HSE06 hybrid DFT gives a Si dangling bond (backed by three O) with P in place of the Si near the interface of SiO2 on the polar faces of 4H-SiC (4.6 Å into the amorphous SiO2 from interface 1, the Si face, (0001), of 4H-SiC against SiO2) (remark: one site in one model) a net spin moment, q = +1 of 1 μ_B, a P–O bond length, the shortest bond of the P atom, in charge state +1 of 1.525 Å, an IAO partial charge on P (charge state +1) of 1.80 e and a highest Hirshfeld atomic spin density, on P, q = +1 of 0.61 μ_B. transition-state theory on r2SCAN+rVV10 predicts that the reaction N-H* + HfCl4 → N-HfCl3* + HCl at a full inhibitor layer of 2,2,6,6-tetramethyl-3,5-heptanedione (enol) (bound by Hthd + NH2* → C11H19O2* + NH3; 1.7 per nm²) on amorphous Si₃N₄ with 4.3×10¹⁴ cm⁻² NH₂ and 4.3×10¹⁴ cm⁻² NH (10 Pa gas pressure, 1.16 nm² cell) (remark: not checked against measurements; a higher saddle may lie on the way; its edge-sharing tetrahedra may be unusually reactive; one patch of a glass that a learned potential made; the slab has a lower form; with estimated vibrations) has an Arrhenius activation energy at 250 °C, relative to the adsorbed state of 2.54 eV, a log10 of the first-order pre-exponential factor for reaction of the adsorbed species in s⁻¹ at 250 °C of 10.8, a decadic logarithm of the rate coefficient in s⁻¹ for reaction out of the adsorbed state at 250 °C of -13.7 and a log10 of the probability of reaction per gas-surface collision at 250 °C of -27.3. r2SCAN+rVV10 predicts that a slab model of the orthorhombic Pca21 ZrO₂ (100) surface (free-standing, 6 cation layers) (polar axis c, 1×2 cell, bare, doped with 2 N for O and 1 O vacancy per 51 Å² cell, dopants in the second cation layer) (remark: not checked against measurements; the doped film is only metastable) has a reaction energy for N doping by NH₃ with H₂O given off of 3.120 eV per N and a vacuum-level offset of the doped film minus that of the undoped film (dopant-side face relative to the opposite face) of 0.18 eV. rev-vdW-DF2 gives Mo(110) with adsorbed CH₃CCH (remark: this method missed its lab check on binding energies) a harmonic Gibbs free energy of adsorption at 10 Pa and 200 °C of -2.72 eV, a harmonic Gibbs free energy of adsorption at 10 Pa and 300 °C of -2.45 eV and a harmonic Gibbs free energy of adsorption at 10 Pa and 400 °C of -2.18 eV. RPBE//rev-vdW-DF2 predicts that the surface reaction SiBr₃N(CH₃)₂_ads → N(CH₃)₂_ads + SiBr₃_ads on TaSi₂(101̄2), Si termination (remark: not checked against measurements) has a reaction energy with each species adsorbed separately of -0.68 eV. transition-state theory on ωB97M-V//r2SCAN+rVV10 predicts that the reaction H* + H* → H2(g) (recombinative desorption; both atoms leave one Ge atom) with both atoms from the first of two neighbouring top atoms that aren't dimerised (GeH-H and GeH-H) on H-covered Si(001)-2×1, with its top three layers of Ge (cell cross-section 2.36 nm² parallel to the surface) (remark: r2SCAN+rVV10 missed its lab check on barriers) has a log10 of the rate constant in s⁻¹ at 400 °C of 0.6, a log10 of the rate constant in s⁻¹ at 600 °C of 3.6, a log10 of the rate constant in s⁻¹ at 800 °C of 5.5 and a log10 of the rate constant in s⁻¹ at 1000 °C of 6.8. HSE06 on r2SCAN geometries gives tellurium-doped germanium (Fd-3m) with a substitutional dopant concentration of 6.8×10²⁰ cm⁻³ (1.56 at.%) (neutral dopants on a regular lattice, r2SCAN cell of the dopant-free crystal, SOC off, L valley used for the CBM) (remark: this method missed its lab check; the band edge that is followed isn't the host's outermost in this method) a computed Eg(charged) − Eg(neutral) for the undoped host with as many extra electrons in jellium of -0.056 eV. ωB97M-V//ωB97X-D3(BJ) gives the gas-phase dissociative ionization e⁻ + RhH(chd) → RhH⁺ + chd + 2 e⁻ (chd: 1,3-cyclohexadiene) (remark: not checked against measurements; far from the other functionals) a thermodynamic threshold energy at 0 K of 10.22 eV. optB88-vdW//rev-vdW-DF2 predicts that the surface reaction Ni(CH₃N(CH₃)CH₂C(CH₃)O)(ads) → Ni(ads) + CH₃N(CH₃)CH₂C(CH₃)O(ads) on NiSi₂(111) (Si termination) (remark: the same calculation in rev-vdW-DF2 missed its lab check; the surface itself rearranges; an earlier saddle may be higher) has a barrier height from the adsorbed reactant to the transition state of 0.56 eV. scalar-relativistic MP2 gives a two-atom system of uncharged Ne and Ni in free space (lowest-energy electronic solution found, vs. two non-interacting atoms) (remark: not checked against measurements) a V(r = 1 Å) of 41.05 eV, a V(r = 1.1 Å) of 24.85 eV, a V(r = 1.2 Å) of 15.24 eV, a V(r = 1.3 Å) of 9.727 eV, a V(r = 1.4 Å) of 5.615 eV and a V(r = 1.5 Å) of 3.565 eV. ωB97X-D3(BJ) gives gaseous RuF2 (name: ruthenium difluoride) a ZPVE of 0.095 eV. HSE06 hybrid DFT predicts that fluorine in an interstitial position in tetraboron carbide [Cm] (remark: a lower state may be missing; this method missed its lab check) has a highest stable charge state of 1 e and a lowest stable net charge of -1 e. HSE06 hybrid DFT predicts that boron on the germanium site in α-quartz germanium oxide [P3₁21] (charge +1, spin 1, about C1 symmetry, nucleus: O with 1 B at 1.56 Å and 1 Ge at 1.90 Å, with the most spin) (remark: a lower, rearranged state exists) has an isotropic ¹⁷O HFCC of -27.1 MHz, a ¹⁷O anisotropic hfi parameter (A∥ − a)/2 of -64.4 MHz, a spin-up minus spin-down electron count in the atom's Voronoi cell of 0.871 electrons, a s-projected spin magnetization within the atom's PAW sphere of 0.013 electrons and a net p-electron spin within the atom's projector augmented-wave sphere of 0.702 electrons. r2SCAN meta-GGA gives an O atom (bonded to 1 In and 3 Zn; 3.51 Å from the defect) at interstitial H (charge -1; as H on metal; nearest metals Zn at 1.7 Å, Zn at 1.7 Å, Zn at 2.9 Å, In at 2.9 Å and Zn at 3.1 Å) in amorphous indium zinc oxide with an atomic In:Zn ratio of 1:3 (remark: not checked against measurements; a learned potential made the glass; usually not the lowest form at this charge; without the cell's charged background, about 0.2 eV higher per unit of positive charge; with the core hole its sign may differ) an initial-state O 1s core-level shift (CLS) from the mean O binding energy in the defect-free film of -0.40 eV and an initial-state ΔBE(O 1s) vs. the same atom without the defect of -0.32 eV. r2SCAN+rVV10 gives monoclinic HfO₂ (P21/c) (epitaxial constraint: polar phase (011), biaxial strain 0%, orientation chosen by lowest energy for this phase) an ECN(Hf) of 6.3, a mean bond length around Hf of 2.134 Å, an ECN(O) of 3.2 and a mean bond length around O of 2.138 Å. r2SCAN+rVV10 gives a shorted capacitor of tetragonal (P4mm) PbTiO3 (001) between SrO-ended SrMoO3(001) electrodes (17 cation planes thick, ending in TiO2, cubic perovskite SrMoO3 strained to fit the film, abrupt single-domain model, planes counted from the interface that the polarization points away from) (remark: not checked against measurements) a layer-projected DOS at the Fermi energy, cation layer 1 of 0.0055 per eV per cation, a layer-projected DOS at the Fermi energy, cation layer 2 of 0.00033 per eV per cation, a layer-projected DOS at the Fermi energy, cation layer 3 of 0.00015 per eV per cation, a layer-projected DOS at the Fermi energy, cation layer 4 of 1.5e-05 per eV per cation, a layer-projected DOS at the Fermi energy, cation layer 5 of 2.6e-05 per eV per cation and a layer-projected DOS at the Fermi energy, cation layer 6 of 4.5e-05 per eV per cation. r2SCAN+SOC + Boltzmann transport with a constant relaxation time predicts that CaPb₃ [Pm3̄m] (after r2SCAN structural relaxation) (remark: the same calculation in r2SCAN missed its lab check on Hall coefficients for a constant mean free path; the lattice has imaginary phonons at 295 K in one or more functionals) has an ordinary low-field Hall coefficient RH at 295 K (negative for electrons) of -0.853 ×10⁻¹⁰ m³/C. rev-vdW-DF2//r2SCAN+rVV10 predicts that acetylacetone (enol) adsorbed on bare Si(100), with buckled dimers (p(2×2)) (coverage 0.85 per nm², intact) (remark: the same calculation in r2SCAN+rVV10 missed its lab check; at best metastable, as a reacted form is lower in r2SCAN+rVV10) has an E_slab+ads − E_slab − E_ads,free of -2.24 eV. DFT (PBEsol) gives the P21/c monoclinic phase of ZrO₂ with Si dopants occupying 6.25% of cation sites (coherent with the (001) plane of the polar phase at -1% biaxial strain, in its own most stable orientation, one SQS supercell (Zr₃₀Si₂O₆₄)) (remark: not checked against measurements; the monoclinic phase is strongly distorted) a one third of the trace of the static dielectric tensor at fixed strain of 19.7, an out-of-plane static dielectric constant (constant strain, long axis parallel to the film normal, twofold axis perpendicular to it) of 17.8, an orientationally averaged ε∞ of 5.17, a smallest principal value of εr^S (static) of 17.4, a second-largest principal static permittivity at constant strain of 18.8 and a highest principal static relative permittivity at constant strain of 22.7. harmonic transition-state theory on r2SCAN+rVV10//rev-vdW-DF2 gives the reaction Co(iPr-amd)* → Co* + iPr-amd* on Co/Si-terminated CoSi2(110) (iPr-amd: N,N'-diisopropylacetamidinate) (remark: the same calculation in rev-vdW-DF2 missed its lab check on barriers) a log10 k_fwd (s⁻¹) at 200 °C of 8.6, a log10 k_fwd (s⁻¹) at 300 °C of 9.2, a log10 k_fwd (s⁻¹) at 400 °C of 9.7 and a base-10 logarithm of the per-site reverse rate constant in s⁻¹ at 300 °C and unit coverages of 6.0. transition-state theory on RPBE with r2SCAN+rVV10's prefactor gives a single Cu adatom at an A step (with a square microfacet), with Mg in every second site of its edge, of Cu(111) (remark: the same calculation in r2SCAN+rVV10 missed its lab check on barriers; the adatom is metastable, as it's lower once it enters or rearranges the surface; the added element's arrangement is assumed) a hopping rate per path for step descent at 25 °C of 97000 s⁻¹, a hopping rate per path for step descent at 100 °C of 3.9e+06 s⁻¹, a hopping rate per path for step descent at 250 °C of 2.7e+08 s⁻¹ and a hopping rate per path for step descent at 400 °C of 2.8e+09 s⁻¹. DLPNO-CCSD(T)/CBS//B3LYP-D4 plus ωB97M-V/SMD solvation gives the aqueous cleavage of the Si-Ge bond of SiH2F-GeH3 (a cluster model of SiGe) by F⁻ (3 further explicit waters, etchant at 1 mol/L, associative path) (remark: this method missed its lab check; ωB97M-V's barriers for Ge and SiGe are far above those from measured etch rates) a Gibbs free energy of activation ΔG‡ at 25 °C for the greatest climb from the reactants or any previously reached minimum of 53.0 kJ mol⁻¹ and a log10 of the pseudo-first-order Eyring rate constant per bond in s⁻¹ at 25 °C and 1 mol/L etchant of 3.5. r2SCAN meta-GGA gives a Zn atom (neighbours O at 1.95, 1.95, 1.97 and 2.06 Å; H at 2.03 Å; nearest metal Zn at 2.92 Å; 2.03 Å from the defect) at interstitial H (charge 0; as H on metal; nearest metals Zn at 2.0 Å, Zn at 2.1 Å, Ga at 2.8 Å, Zn at 2.9 Å and Ga at 3.0 Å) in amorphous indium gallium zinc oxide with an atomic ratio of In:Ga:Zn = 2:2:1 (remark: a learned potential made the glass; this form is never the stable one in HSE06) a s-projected atomic spin population (PAW sphere) of -0.008 electrons, an α minus β p-electron population in the atom's PAW sphere of -0.005 electrons and a local d spin magnetization in the PAW sphere of 0.028 electrons. HSE06 on r2SCAN+rVV10 geometries predicts that a slab model of the orthorhombic Pca21 Hf₀.₅Zr₀.₅O₂ (100) surface (free-standing, 6 cation layers) (polarization along the c axis, alternating Hf/Zr layers, coverage of 2 NH₃ per 26 Å² on each surface) (remark: not checked against measurements; sensitive to the arrangement of H; the k-mesh can miss a band edge) has a depth of the bulk conduction band minimum below the vacuum level of the positive polar face of -0.80 eV and an E_vac − E_CBM(bulk) at the negative polar face of -0.08 eV.